DFT results

When gaseous As(NH2)2⁺ (singlet, cation of: diamidoarsenic) is calculated with ωB97X-D3(BJ), the distance between the central As atom and a coordinating N atom is 1.739 angstrom and the N-As-N bond angle is 101 degrees.
When gaseous As(hmds)3 (hmds: bis(trimethylsilyl)amido) is calculated with PBE0-D3(BJ), the As-N bond length (central atom to ligand) is 1.885 angstrom, the intrinsic atomic orbital (IAO) charge of the central As atom is 0.96 e and the q_Bader(As), central atom is 1.52 e.
We ran ωB97X-D3(BJ) on gaseous AsN⁺ (doublet, cation of: arsenic mononitride) and found that its As–N distance is 1.674 angstrom.